With r²SCAN, we obtain for TiV4W5 (P4/mmm) an average Bader volume of Ti of 9.9 Å^3, an average Bader volume of V of 10.2 Å^3 and an average Bader volume of W of 19.3 Å^3.
With r²SCAN, we obtain for Hf2NiPtCu2Al2 (P-4m2) a distance between the nearest hafnium and copper atoms of 2.64 Å, a distance between the nearest hafnium and nickel atoms of 2.64 Å, a distance between the nearest copper and aluminum atoms of 2.66 Å, a distance between the nearest nickel and aluminum atoms of 2.66 Å and a distance between the nearest platinum and aluminum atoms of 2.71 Å.